chalcopyrite CuAlTe2, Ti_Al, 1/8 substitution | PBEsol+DMFT | largest paramagnetic-state d-shell local moment at long times 1.124 μB | largest instantaneous d-shell moment m_inst 1.695 μB